Calculated properties

[r²SCAN] Nb3Ni on amorphous HfO2 (remark: a learned potential made the glass): workfunction of the detached gate metal = 3.93 eV, work of separation W_sep without relaxation = 2.90 J/m²
[r²SCAN+rVV10] Pmmn RuB2(001) on Aea2 Si2CN4(100): shortest film–substrate distance = 2.07 Å, interface dipole (ID) = -1.97 eV
[r²SCAN+rVV10 with HSE06 band edges] Fm-3m Al(110) on P2/c LuTaO4(010) (remark: this method failed a lab check: a barrier's change between two metals on one substrate): n-type barrier height = 0.474 eV, p-type barrier height = 5.23 eV
[dielectric-dependent PBE0] amorphous Mg2Sc2O5 on GaN (remark: a learned potential made the glass): theoretical dielectric film band gap (E_g) = 5.77 eV
[HSE06+SOC] GaSb0.75As0.25/Ga0.9375In0.0625Sb heterojunction grown on InAs(110): ΔE_c (second layer relative to the first layer) = 0.347 eV, ΔE_v (first layer relative to the second layer) = -0.127 eV, theoretical energy gap of the first layer = 0.314 eV, theoretical energy gap of the second layer = 0.534 eV
[HSE] tetragonal Sr2ZnMoO6: theoretical smallest direct gap = 3.79 eV
[r²SCAN+rVV10] V2AlC (0001)/Zr (0001) interface: interface separation energy = 4.42 J/m², shortest film–substrate distance = 2.58 Å, contact potential difference (CPD) = 0.560 eV
[r²SCAN+rVV10 with HSE06 band edges] Al (100)/monoclinic Al2O3 (100) (remark: this method failed a lab check: a barrier's change between two metals on one substrate): n-type barrier height = 2.27 eV, p-type barrier height = 4.37 eV; vs experimental value: Al on Al2O3: Schottky barrier for electrons 1.92 eV (film, interface of oxide with deposited Al counterelectrode, internal photoemission)
[r²SCAN] NiSi2 in contact with InAlP2 (001): interface energy per unit area = 0.683 J/m²
[r²SCAN+rVV10 with HSE06 band edges] monolayer MoSe2 on Al(110) (remark: this method failed a lab check: a barrier's change between two contacts, against spectra): n-type barrier height = 0.553 eV, p-type barrier height = 1.25 eV
[r²SCAN+rVV10] TaN-terminated Ta2N (−12−11) (ε-Fe2N structure)/Ca (111) interface: work of interfacial separation per unit area = 2.08 J/m², work of adhesion (limited to the metal's work of cohesion) = 1.12 J/m², equilibrium wetting angle θ_eq = 0 deg, metal–substrate distance = 2.58 Å
[r²SCAN+rVV10] NiF2 (110)/MgF2 (110) interface: interface separation energy = 1.81 J/m², shortest film–substrate distance = 1.97 Å, interface dipole (ID) = 0.176 eV
[r²SCAN+rVV10] Sn (101)/Ru2B3 (10-11) interface, fit 4: interface separation energy = 2.49 J/m², shortest film–substrate distance = 2.32 Å, contact potential difference (CPD) = -0.643 eV
[r²SCAN+rVV10] Sb2Te2Se (0001)/CdF2 (111) interface: interface separation energy = 0.338 J/m², shortest film–substrate distance = 3.00 Å, interface dipole (ID) = -0.683 eV
[r²SCAN+rVV10 with HSE06 band edges] InOBr on Cu2WS4: ΔE_c (top layer relative to the bottom layer) = -0.430 eV
[r²SCAN+rVV10] lime (CaO): bulk elastic modulus = 120 GPa; vs experimental value: bulk modulus 112 GPa (piston displacement)
[r²SCAN+rVV10] MoO3 (100)/K2O (111) interface: interface separation energy = 0.944 J/m², shortest film–substrate distance = 2.66 Å, interface dipole (ID) = 4.44 eV
[r²SCAN+rVV10 with HSE06 band edges] CuMnAs (001)/NiO (100) (remark: this method failed a lab check: a barrier's change between two metals on one substrate): n-type barrier height = 2.58 eV, p-type barrier height = 2.05 eV
[r²SCAN+rVV10 with HSE06 band edges] V3S (100)/HfSiO4 (110) (remark: this method failed a lab check: a barrier's change between two metals on one substrate): n-type barrier height = 2.09 eV, p-type barrier height = 5.20 eV
[r²SCAN+rVV10] Fm-3m Al(111) on Pnma Pd3B(010): interface separation energy = 3.93 J/m², shortest film–substrate distance = 2.51 Å, contact potential difference (CPD) = -0.315 eV
[r²SCAN+rVV10] KCl (110)/CuInTe2 (110) interface, fit 2: interface separation energy = 0.453 J/m², shortest film–substrate distance = 2.53 Å, interface dipole (ID) = -1.65 eV
[r²SCAN+rVV10] GeSe (001)/Bi2In4S9 (001) interface: interface separation energy = 0.454 J/m², shortest film–substrate distance = 2.39 Å, interface dipole (ID) = 0.395 eV
[r²SCAN+rVV10 with HSE06 band edges] AlPO4 (10-10)/ZnPtF6 (01-12) interface: ΔE_v (film relative to the substrate) = -1.15 eV, ΔE_c (film relative to the substrate) = 2.42 eV
[r²SCAN+rVV10] NaLuS2 (0001)/InSe (0001) (P-6m2) interface: interface separation energy = 0.291 J/m², shortest film–substrate distance = 3.19 Å, interface dipole (ID) = -0.804 eV